* cubic Ni7Ge (space group Fm-3m), neutral v_Ni, 24d site (0, 0.25, 0.25), Ni-rich conditions: r2SCAN formation energy 1.30 eV
* cubic Al3InP4 (space group P-43m), v_P: DD-RSH-CAM emission width at 300 K (hole capture at charge 0) 0.36 eV
* tetragonal MnV8 (space group I4/mmm), (1 1 0) face, terminated by 3 V, with V2Mn beneath: r2SCAN work function 4.70 eV
* tetragonal IrLaAs (space group I41md), (1 0 1) face, La-terminated, with As beneath: r2SCAN work function 2.67 eV
* orthorhombic ScOCl (space group Pmmn), v_O: r2SCAN+rVV10 with HSE06 band edges emission width at 300 K (electron capture at charge +2) 0.61 eV
* SrCaNF (space group R3m), Li on Ca's site: r2SCAN with HSE06 band edges (remark: further charges may be stable) zero phonon line (electron capture at charge 0) 2.07 eV, relaxation energy (electron capture at charge 0) 0.62 eV, mean phonon energy (electron capture at charge 0) 44 meV, lower bound on the Huang Rhys factor (electron capture at charge 0) 14.0, classical barrier to nonradiative capture (electron capture at charge 0) 0.84 eV, emission peak if radiative (electron capture at charge 0) 1.45 eV
* Cu2CdGeSeS3 (space group Cm), Mg on Cu's site, in the growth that favours it most: r2SCAN with HSE06 band edges formation energy with Fermi level in mid gap 0.64 eV
* orthorhombic SnTiS3 (space group Pnma), (1 0 0) face, Sn-terminated, with S, S, Ti and S beneath: r2SCAN+rVV10 outer atoms move out from slab middle (Sn) -0.04 Å